{"formula": "trigonal MnSnCl6", "sg": "No. 149", "xc": "r2SCAN", "remark": "not the ground state", "Voigt–Reuss–Hill shear modulus [GPa]": 19.44, "Hill Young's modulus E_H [GPa]": 49.82, "stiffness matrix element C11 [GPa]": 60.81, "stiffness matrix element C12 [GPa]": 24.58, "stiffness matrix element C13 [GPa]": 25.16, "stiffness matrix element C33 [GPa]": 71.01}